DFT results

Formula & Space group & Theory & Remark & Result \\
\hline
CaPd5 & P6/mmm & r²SCAN with spin–orbit coupling + Boltzmann transport & the same calculation in r2SCAN missed its lab check & electron mean free path at 295 K, as ρλ over the phonon-limited resistivity (along a) 5.25 nm; electron mean free path at 295 K, as ρλ over the phonon-limited resistivity (along c) 4.01 nm; current-weighted electron mean free path at 295 K (along a) 6.45 nm; current-weighted electron mean free path at 295 K (along c) 4.68 nm \\
RhBe & Pm-3m & r²SCAN + Boltzmann transport & this method missed its lab check & electron mean free path at 295 K, as ρλ over the phonon-limited resistivity 9.16 nm; current-weighted electron mean free path at 295 K 9.91 nm \\